Mg2GaPN4 (Pmn2_1) (+1.6% biaxial strain parallel to (001)) was studied in r²SCAN+D3(BJ), where its low-frequency dielectric constant equals 9.0.